Simulation summary

Task: estimate the r2SCAN meta-GGA result for gallium monofluoride (Fm-3m).
Answer: density 4.20 g/cm³, energy above competing phases 558 meV/atom and cohesive energy 3.21 eV/atom

Task: estimate the r2SCAN meta-GGA result for NaAlO2 (I-42d).
Answer: volume 12 Å³ per atom

Q: What does RPBE against the same mixture relaxed again give for V48Ga15BC16 (Pmm2) (compare: mixture)?
A: The energy in RPBE above the mixture of its competing phases is 13 meV per atom.

Q: What does HSE06 hybrid DFT give for selenium dioxide (Ama2)?
A: The theoretical least direct gap is 5.57 eV.

Task: estimate the the study of doping limits (r²SCAN, against HSE06's band edges) result for Y7ScO12 (C2/c).
Answer: n-type doping limit below the conduction-band bottom 0.03 eV and p-type doping limit above the valence-band top 0.79 eV

Q: What does r2SCAN meta-GGA give for the (10-11) surface plane of ScInAl2O6 (P-3m1)?
A: The surface energy is 1.6 J/m².

Task: estimate the r2SCAN meta-GGA result for the (11-1) surface of Ti2Pd5 (C2/c).
Answer: work function 4.1 eV

Q: What does r²SCAN, against HSE06's band edges give for a hydrogen interstitial in Sr2P7I (P2_13)?
A: The defect's donor level, below the conduction-band bottom is 1.16 eV, the defect's acceptor level, above the valence-band top is 1.66 eV and the defect's deepest level, from the nearer band edge is 1.16 eV.

Task: estimate the r2SCAN meta-GGA result for YNb2O6 (Pmc21).
Answer: shear modulus 62 GPa and Young's modulus 163 GPa

Q: What does HSE06 hybrid DFT give for Sr9In2As6Te3 (C2/m)?
A: The theoretical band gap is 1.5 eV.

Task: estimate the r²SCAN+rVV10 result for the (0001) surface plane of Ta13S27 (R3).
Answer: surface energy 0.1 J/m²

Task: estimate the r²SCAN+rVV10 result for Ta2NbO4(PO4)2F (P2_1/c).
Answer: energy of formation -2.9 eV per atom